| crystal | space group | case | theory | remark | change in formation energy at -2% biaxial strain in the (001) plane (charge -1, Fermi level at the valence band top) [meV] |
|---|---|---|---|---|---|
| monoclinic ZrO2 | P21/c | Cl on O's site next to Ge on Zr's site, in its lowest form at each charge | hybrid DFT (HSE06) | it may have changed its form; not checked against measurements | 439 |